Compound	Space group	System	Functional	Remark	Result
Ti$_{2}$Li$_{3}$GeB$_{3}$O$_{12}$	I$\bar{4}$, #82	-	DFT (r2SCAN)	-	formation energy per atom -2.62 eV atom⁻¹
NaInNb2Te4	P-3m1	-	r2SCAN+rVV10	-	volume per atom 25.9 Å3/atom
Cu$_{2}$Ca$_{2}$P$_{2}$H	P$\bar{6}$m2, #187	-	anisotropic Eliashberg theory in PBEsol	-	superconducting transition temperature from anisotropic Eliashberg theory 0.0 K
Al$_{2}$CuKSe$_{4}$	Ama2, #40	-	r2SCAN+rVV10	-	m$_{e}$* 0.26 m_e
BiInS2Cl2	P21/m	-	DFT (r2SCAN)	or more	hole effective mass in the heaviest direction 50 m_e
NaBF4	I-42m	-	DFT (r2SCAN)	-	maximum electromechanical coupling coefficient k_t² 1.8 %; maximum longitudinal piezoelectric coefficient d$_{33}$ 4.9 pC/N; highest longitudinal piezoelectric stress constant 0.20 C m⁻²; highest e$_{31}$,f of a substrate-clamped film 0.23 C m⁻²; maximum longitudinal piezoelectric voltage coefficient 125.1 mV m/N; maximum piezoelectric energy-harvesting FOM (e$_{31}$,f)²/(ε_0ε_r) 1.5 GPa
SrPtCd	Pnma	-	DFT (r2SCAN)	-	crystallographic density D$_{x}$ 9.01 g/cm^3; decomposition energy (negative if stable) -32 meV per atom; cohesion energy 3.60 eV atom⁻¹; DOS at the Fermi level 0.34 per eV per atom
TiCrH4	P4/mmm	-	DFT (r2SCAN)	-	formation energy per atom -0.28 eV atom⁻¹
Ta$_{3}$Li$_{11}$O$_{9}$F$_{4}$	Cm, #8	gap: HSE06, wavelength: 589, thickness: 500	r2SCAN with spin-orbit coupling, by independent particles and with the shift to HSE06's gap	-	polarization anisotropy of the absorption onset with spin-orbit coupling 2.68 eV; optical absorption coefficient at 589 nm including spin-orbit coupling 0.00 per μm; maximum theoretical photovoltaic efficiency of a 500 nm thick absorber layer including spin-orbit coupling 5.8 %; IPA optical dielectric constant including spin-orbit interaction 4.01; constringence including spin-orbit effects 11.6
KNb2O5	I41/amd	-	DFT (r2SCAN)	-	formation energy per atom -2.74 eV atom⁻¹
Sc$_{2}$LiO$_{3}$	Cmmm, #65	-	DFT (r2SCAN)	-	crystallographic density D$_{x}$ 3.94 g/cm^3; decomposition energy (negative if stable) 26 meV per atom; cohesion energy 6.24 eV atom⁻¹; DOS at the Fermi level 0.21 per eV per atom
AgNa$_{5}$Te$_{3}$	P3m1, #156	-	DFT (PBEsol)	-	formation energy per atom -0.73 eV atom⁻¹
SbSCl (antimony sulfochloride)	Pna2$_{1}$, #33	-	r2SCAN+D4	-	calculated Kane energy E$_{P}$ of the lowest direct interband transition 0.00 eV; calculated absorption onset offset E$_{onset}$ − E$_{g}$ 0.38 eV
rock-salt HfC	Fm-3m	-	DFT (r2SCAN)	-	electrical resistivity due to phonon scattering at 300 K in the direction of highest conductivity, calculated with r²SCAN 12.98 uOhm cm; r2SCAN electrical resistivity anisotropy ratio (max/min) 1; phonon contribution to the resistivity at 77 K (Ziman formula, r2SCAN meta-GGA) 0.96 uOhm cm; phonon-limited (1/ρ)(dρ/dT) at T = 300 K from r2SCAN 0.51 % per K; τ$_{Drude}$ (300 K, r2SCAN) 27.9 fs; r2SCAN plasma frequency 3.67 eV
NbOBrCl	C2, #5	gap: HSE06, wavelength: 589, thickness: 500	r2SCAN+rVV10	-	calculated Kane energy E$_{P}$ of the lowest direct interband transition 0.00 eV
ScHfSb	I4/mmm	-	DFT (r2SCAN)	-	formation energy per atom -0.74 eV atom⁻¹